At the CCSD(T)//ωB97X-D3(BJ) level, the gas-phase dissociative electron attachment e⁻ + n-C4H10 → C2H5⁻ + C2H5 (parent molecule: butane) (remark: not checked against measurements) shows a thermochemical onset at 0 K of 3.93 eV. According to ωB97M-V//ωB97X-D3(BJ), the gas-phase dissociative ionization e⁻ + Ta(O)Me → TaO⁺ + CH3 + 2 e⁻ (remark: not checked against measurements; spin-contaminated) has a thermochemical onset at 0 K of 10.68 eV. According to B2GP-PLYP-D3(BJ)//ωB97X-D3(BJ), the gas-phase dissociative electron attachment e⁻ + NHMe → NMe + H⁻ (parent molecule: methylaminyl radical) (remark: not checked against measurements) has a thermochemical onset at 0 K of 3.00 eV. According to ωB97M-V//ωB97X-D3(BJ), the gas-phase EI fragmentation CaCl$_{2}$ + e⁻ → [CaCl]⁺ + Cl + 2e⁻ (remark: not checked against measurements) has a thermochemical onset at 0 K of 10.91 eV. At the PBE0-D3(BJ)//ωB97X-D3(BJ) level, the gas-phase dissociative ionization e⁻ + NbEtF4 → NbF4 + C2H5⁺ + 2 e⁻ (remark: not checked against measurements) shows a thermochemical onset at 0 K of 10.30 eV. At the r²SCAN-D4//ωB97X-D3(BJ) level, the gas-phase EI fragmentation SiHF + e⁻ → [SiH]⁺ + F + 2e⁻ (remark: not checked against measurements) shows a thermochemical onset at 0 K of 14.26 eV. At the B2GP-PLYP-D3(BJ)//ωB97X-D3(BJ) level, the gas-phase dissociative electron attachment e⁻ + NbF2 → NbF⁻ + F (remark: not checked against measurements; a ground state's spin is unsure) shows a thermochemical onset at 0 K of 5.83 eV. At the B2GP-PLYP-D3(BJ)//ωB97X-D3(BJ) level, the gas-phase ion-pair formation e⁻ + SnHI → SnI⁺ + H⁻ + e⁻ (remark: not checked against measurements) shows a thermochemical onset at 0 K of 8.80 eV.